When Ru3Rh3Pt (P63/m) is calculated with r²SCAN, the real part of the dielectric function at 633 nm is -16 and the imaginary permittivity ε″ at 633 nm is 46.
When Sc2MgAg2 (P4/mbm) is calculated with r²SCAN, the real part of the dielectric function at 633 nm is -6.9 and the imaginary permittivity ε″ at 633 nm is 14.
We ran r²SCAN on Sr2Ag3Zn (Fmmm) and found that its real part of the dielectric function at 633 nm is -10 and its imaginary permittivity ε″ at 633 nm is 12.
When AuSb2 (P-3m1) is calculated with r²SCAN+rVV10, the real part of the dielectric function at 633 nm is -41 and the imaginary permittivity ε″ at 633 nm is 21.
We ran r²SCAN on Ni2Au3Zn4 (C2/m) and found that its real part of the dielectric function at 633 nm is -8.1 and its imaginary permittivity ε″ at 633 nm is 16.
We ran r²SCAN on Sc2Rh3Al (Cmmm) and found that its real part of the dielectric function at 633 nm is -2.6 and its imaginary permittivity ε″ at 633 nm is 15.
We ran r²SCAN on BaCa2RhIn (P4/mmm) and found that its real part of the dielectric function at 633 nm is 0.67 and its imaginary permittivity ε″ at 633 nm is 12.
We ran r²SCAN on Zr2MoZn (P4/mmm) and found that its real part of the dielectric function at 633 nm is 4.6 and its imaginary permittivity ε″ at 633 nm is 18.
We ran r²SCAN on BaPt2CuZn4 (R-3m) and found that its real part of the dielectric function at 633 nm is -12 and its imaginary permittivity ε″ at 633 nm is 13.
We ran r²SCAN on LaSc3Cu8 (P3m1) and found that its real part of the dielectric function at 633 nm is -7.7 and its imaginary permittivity ε″ at 633 nm is 16.
When ordered W0.75Mo0.25 (P4/mmm) is calculated with r²SCAN, the real part of the dielectric function at 633 nm is 4.4 and the imaginary permittivity ε″ at 633 nm is 26.
We ran r²SCAN on TiPdZn (I4mm) and found that its real part of the dielectric function at 633 nm is 0.98 and its imaginary permittivity ε″ at 633 nm is 20.